formula, functional, remark, distance to the nearest Ta atom (at the easiest hop's saddle) [Å], height above the clean surface's outermost atom (at the easiest hop's saddle) [Å], Bader charge (at the easiest hop's saddle) [e], magnitude of its Hirshfeld spin moment (at the easiest hop's saddle) [μB]
single Mo adatom on Ta(110) with Ir in a quarter of its top layer, r²SCAN+rVV10, the added element's arrangement is assumed, 2.40, 1.87, -0.27, 1.41